First-principles data

* TaRu2Ge [I4/mmm], (100) surface, 6.2 Å film: PET-OMAD-S (machine-learned potential) surface energy γ 2.24 J m-2
* lead zinc sulfide Pb3Zn2S5 [#12], (010) slab, film thickness 4.1 Å: rev-vdW-DF2 (remark: doubtful: it includes the strain energy of another functional's geometry) surface energy γ 0.31 J m-2
* Ba3Ga2Al3 intermetallic [#194], substitutional lithium on the gallium site, 1-in-8 replacement: r2SCAN+SOC N(E) within ~0.4 eV of EF 0.435 states/eV per atom
* In3AlAs4 [Pm], Zn substituting for Al (site 1 of 2), 1 in 4: TM (remark: doubtful: it includes the strain energy of another functional's geometry) substitution energy 0.97 eV
* CuZnP2O7 [#5]: AM05 maximum local spin moment 0.597 μB
* WMo2Ge4Si2 [Fmm2]: hybrid DFT (HSE06) N(E) within ~0.4 eV of EF 0.092 states/eV per atom
* Cu2GeSe3 [Cmc21]: hybrid DFT (HSE06) E_onset (α = 10 μm⁻¹) 1.516 eV, R at 589 nm 31.13 %, n(589 nm) 3.144, extinction coefficient at 589 nm 1.042, n(193 nm) 2.225, extinction coefficient at 193 nm 1.379
* LiAg2VS3Se [Cm]: DFT (r2SCAN) density ρ 3.484 g/cm³, mean distance to the closest neighbouring atom 2.314 Å, avg. distance from Ag to its 4 NNs 2.526 Å, avg. distance from Li to its 4 NNs 2.442 Å
* MnV3Cr3Ru intermetallic [#47]: SevenNet-l3i5 (machine-learned potential) E_f -0.12 eV per atom
* BiTeS [#12], (001) slab, film thickness 11.3 Å: hybrid DFT (HSE06) theoretical electronic band gap 1.00 eV
* francium rubidium niobium telluride Fr2RbNbTe4 [#121]: r2SCAN+SOC electron band mass 0.83 m_e
* Sr2Ca2SiGe3N4 [#6]: DFT (PBEsol) N(E) within ~0.4 eV of EF 0.189 states/eV per atom
* CaMgSn intermetallic [#129], substitutional bismuth on the tin site, 1-in-8 replacement: DFT (r2SCAN) cell parameter a 4.630 Å, c-axis length 7.736 Å, ⟨dNN⟩ (dopant site, 9-fold coordination) 3.247 Å, atomic volume change ΔΩ/Ω0 0.604 %
* HgZn3S3Se [#160], neutral selenium vacancy defect, relative to the pure elements, supercell of 32 atoms: OFR2 (remark: doubtful: it includes the strain energy of another functional's geometry) defect formation energy 2.22 eV
* NiCu intermetallic, slab model of the (001) surface, about 12 Å thick, with ruthenium in place of the outermost copper: hybrid DFT (HSE06) theoretical electronic band gap 0.00 eV
* chromium molybdenum vanadium nitride Cr2MoVN4 [#187]: DFT (PBEsol) E_f -0.82 eV per atom
* Ga6N5P [#146]: PBEsol+D3 (remark: doubtful: it includes the strain energy of another functional's geometry) E_f -0.61 eV per atom
* NbTa2NiAl8 intermetallic [#69]: SevenNet-0 (machine-learned potential) Hill-averaged shear modulus GH 31.40 GPa, VRH Young's modulus 87.48 GPa, frequency of the highest optical mode at Γ in the computed cell 375.0 1/cm, Poisson's ratio from the Hill-averaged bulk and shear moduli 0.393, longitudinal wave speed cL in a polycrystal 5.260 km s⁻¹, isotropic aggregate VS 2.207 km s⁻¹
* Hf3Fe2Cu intermetallic [#123], (110) slab, film thickness 4.4 Å: r2SCAN+rVV10 theoretical electronic band gap 0.00 eV
* RbHS [#11], (010) slab, film thickness 10.1 Å: DFT (r2SCAN) surface energy γ 0.22 J m-2
* niobium telluride Nb3Te4 [#176], substitutional bromine on the tellurium site (6-fold site), 1-in-16 replacement: DFT (PBEsol) N(E) within ~0.4 eV of EF 0.397 states/eV per atom
* MgYSc2Zn4 intermetallic [#166], substitutional lanthanum on the yttrium site, with 25% lanthanum: rev-vdW-DF2 N(E) within ~0.4 eV of EF 0.658 states/eV per atom
* CrPd4 intermetallic [#87]: MACE-MPA-0 (machine-learned potential) (remark: not the ground state) lowest zone-centre optic mode frequency (negative when imaginary) 107.8 1/cm
* VCr5Pd2 intermetallic [#115]: DFT (PBEsol) longitudinal wave speed cL in a polycrystal 6.225 km s⁻¹, isotropic aggregate VS 2.814 km s⁻¹, θD from elastic constants 408.7 K